Computed values

With CCSD(T)//PBE0-D3(BJ), we obtain for the gas-phase reaction TiCp(NMe2)3 + SiH4 → TiCpH(NMe2)2 + SiH3(NMe2) (remark: not checked against measurements) an enthalpy change of the reaction at 298 K of 40.3 kJ/mol.

With ωB97M(2)//PBE0-D3(BJ), we obtain for the gas-phase reaction Zr(iBu)(OMe)3 → ZrH(OMe)3 + Me2C=CH2 (remark: not checked against measurements) an enthalpy change of the reaction at 298 K of 100.8 kJ/mol.